DFT results

Q: What does HSE06 hybrid DFT give for a carbon-on-silicon substitution complexed with a nitrogen-on-oxygen substitution in quartz (silicon dioxide) (P3221) (energetically preferred configuration in each charge state) (remark: the supercell may bias an open shell's anisotropy; not checked against measurements)?
A: The (0/-1) charge transition level above the VBM at -1.5% hydrostatic volume change is 3.938 eV, the (0/-1) charge transition level above the VBM at +1.5% hydrostatic volume change is 3.897 eV, the (0/-1) charge transition level above the VBM at -2% biaxial strain in the (001) plane is 3.958 eV, the (0/-1) charge transition level above the VBM at +2% biaxial strain in the (001) plane is 3.845 eV, the ε(0/-1) − E_VBM for the lowest-energy orientation under [100] uniaxial stress at -1% strain is 3.942 eV and the ε(0/-1) − E_VBM for the lowest-energy orientation under [100] uniaxial stress at +1% strain is 3.905 eV.

Q: What does HSE06 hybrid DFT give for a manganese-on-aluminum substitution in rhombohedral LAO (R-3c) (energetically preferred configuration in each charge state) (remark: rough, as the host's stress is far from linear; the supercell may bias an open shell's anisotropy; not checked against measurements)?
A: The (0/-1) charge transition level above the VBM at -1.5% hydrostatic volume change is 3.718 eV, the (0/-1) charge transition level above the VBM at +1.5% hydrostatic volume change is 3.440 eV, the (0/-1) charge transition level above the VBM at +2% biaxial strain in the (001) plane is 3.173 eV, the ε(0/-1) − E_VBM for the lowest-energy orientation under [100] uniaxial stress at -1% strain is 3.563 eV and the ε(0/-1) − E_VBM for the lowest-energy orientation under [100] uniaxial stress at +1% strain is 3.527 eV.

Task: estimate the HSE06 hybrid DFT result for F on C's site next to Ge on Si's site in 4H-SiC (P63mc) (in its lowest form at each charge) (remark: its two charges lie on unlike sites or axes; not checked against measurements).
Answer: (+3/+1) charge transition level above the VBM at -1.5% hydrostatic volume change 0.860 eV, (+3/+1) charge transition level above the VBM at +1.5% hydrostatic volume change 0.878 eV, (+3/+1) charge transition level above the VBM at -2% biaxial strain in the (001) plane 0.667 eV, (+3/+1) charge transition level above the VBM at +2% biaxial strain in the (001) plane 0.862 eV, ε(+3/+1) − E_VBM for the lowest-energy orientation under [100] uniaxial stress at -1% strain 0.723 eV and ε(+3/+1) − E_VBM for the lowest-energy orientation under [100] uniaxial stress at +1% strain 0.826 eV

Q: What does HSE06 hybrid DFT give for a zinc vacancy defect complexed with the hydrogen interstitial in zinc telluride (ZnTe) (F-43m) (energetically preferred configuration in each charge state) (remark: not checked against measurements)?
A: The (0/-1) charge transition level above the VBM at -1.5% hydrostatic volume change is 0.144 eV, the (0/-1) charge transition level above the VBM at +1.5% hydrostatic volume change is 0.170 eV, the E_v-referenced 0/-1 charge-state transition energy at -2% biaxial strain in the (001) plane, most favourable orientation is 0.157 eV, the E_v-referenced 0/-1 charge-state transition energy at +2% biaxial strain in the (001) plane, most favourable orientation is 0.119 eV, the ε(0/-1) − E_VBM for the lowest-energy orientation under [110] uniaxial stress at -1% strain is 0.134 eV and the ε(0/-1) − E_VBM for the lowest-energy orientation under [110] uniaxial stress at +1% strain is 0.150 eV.

Q: What does HSE06 hybrid DFT give for an iron-on-gallium substitution complexed with a silicon-on-gallium substitution in wurtzite gallium(III) nitride (P63mc) (energetically preferred configuration in each charge state) (remark: not checked against measurements)?
A: The (+1/0) charge transition level above the VBM at -1.5% hydrostatic volume change is 2.192 eV, the (+1/0) charge transition level above the VBM at +1.5% hydrostatic volume change is 2.138 eV, the (+1/0) charge transition level above the VBM at -2% biaxial strain in the (001) plane is 2.151 eV, the (+1/0) charge transition level above the VBM at +2% biaxial strain in the (001) plane is 2.025 eV, the ε(+1/0) − E_VBM for the lowest-energy orientation under [100] uniaxial stress at -1% strain is 2.119 eV and the ε(+1/0) − E_VBM for the lowest-energy orientation under [100] uniaxial stress at +1% strain is 2.121 eV.

Q: What does HSE06 hybrid DFT give for a silicon-on-hafnium substitution complexed with a tungsten-on-hafnium substitution in HZO (HfZrO4) (Pc) (chemically ordered alloy, most stable configuration at every charge state) (remark: the supercell may bias an open shell's anisotropy; not checked against measurements)?
A: The (+1/0) charge transition level above the VBM at -1.5% hydrostatic volume change is 3.922 eV, the CTL (+1/0) referenced to the valence band edge at -1% strain, uniaxial loading along [100] is 3.853 eV and the CTL (+1/0) referenced to the valence band edge at +1% strain, uniaxial loading along [100] is 3.906 eV.

Task: estimate the HSE06 hybrid DFT result for a germanium-on-yttrium substitution complexed with a hafnium-on-yttrium substitution in cubic yttria (energetically preferred configuration in each charge state) (remark: the supercell may bias an open shell's anisotropy; its two charges lie on unlike sites or axes; not checked against measurements).
Answer: (0/-1) charge transition level above the VBM at -1.5% hydrostatic volume change 4.886 eV, (0/-1) charge transition level above the VBM at +1.5% hydrostatic volume change 4.761 eV, E_v-referenced 0/-1 charge-state transition energy at -2% biaxial strain in the (001) plane, most favourable orientation 4.856 eV, E_v-referenced 0/-1 charge-state transition energy at +2% biaxial strain in the (001) plane, most favourable orientation 4.686 eV, ε(0/-1) − E_VBM for the lowest-energy orientation under [110] uniaxial stress at -1% strain 4.821 eV and ε(0/-1) − E_VBM for the lowest-energy orientation under [110] uniaxial stress at +1% strain 4.784 eV

Q: What does HSE06 hybrid DFT give for a chromium substitutional in diamond (carbon) (energetically preferred configuration in each charge state)?
A: The (0/-1) charge transition level above the VBM at -1.5% hydrostatic volume change is 4.120 eV, the (0/-1) charge transition level above the VBM at +1.5% hydrostatic volume change is 4.096 eV, the E_v-referenced 0/-1 charge-state transition energy at -2% biaxial strain in the (001) plane, most favourable orientation is 3.883 eV, the E_v-referenced 0/-1 charge-state transition energy at +2% biaxial strain in the (001) plane, most favourable orientation is 3.753 eV, the ε(0/-1) − E_VBM for the lowest-energy orientation under [110] uniaxial stress at -1% strain is 4.038 eV and the ε(0/-1) − E_VBM for the lowest-energy orientation under [110] uniaxial stress at +1% strain is 4.025 eV.

Q: What does HSE06 hybrid DFT give for Cl on Te's site next to a vacancy of Cd in zinc-blende CdTe (F-43m) (in its lowest form at each charge) (remark: not checked against measurements)?
A: The (+1/-1) charge transition level above the VBM at -1.5% hydrostatic volume change is 0.278 eV, the (+1/-1) charge transition level above the VBM at +1.5% hydrostatic volume change is 0.374 eV, the E_v-referenced +1/-1 charge-state transition energy at -2% biaxial strain in the (001) plane, most favourable orientation is 0.280 eV, the E_v-referenced +1/-1 charge-state transition energy at +2% biaxial strain in the (001) plane, most favourable orientation is 0.305 eV, the ε(+1/-1) − E_VBM for the lowest-energy orientation under [110] uniaxial stress at -1% strain is 0.296 eV and the ε(+1/-1) − E_VBM for the lowest-energy orientation under [110] uniaxial stress at +1% strain is 0.319 eV.

Q: What does HSE06 hybrid DFT give for an indium substitutional complexed with an indium substitutional in diamond cubic silicon (Fd-3m) (energetically preferred configuration in each charge state)?
A: The (0/-1) charge transition level above the VBM at -1.5% hydrostatic volume change is 0.804 eV, the (0/-1) charge transition level above the VBM at +1.5% hydrostatic volume change is 0.814 eV, the E_v-referenced 0/-1 charge-state transition energy at -2% biaxial strain in the (001) plane, most favourable orientation is 0.742 eV, the E_v-referenced 0/-1 charge-state transition energy at +2% biaxial strain in the (001) plane, most favourable orientation is 0.671 eV, the ε(0/-1) − E_VBM for the lowest-energy orientation under [110] uniaxial stress at -1% strain is 0.763 eV and the ε(0/-1) − E_VBM for the lowest-energy orientation under [110] uniaxial stress at +1% strain is 0.792 eV.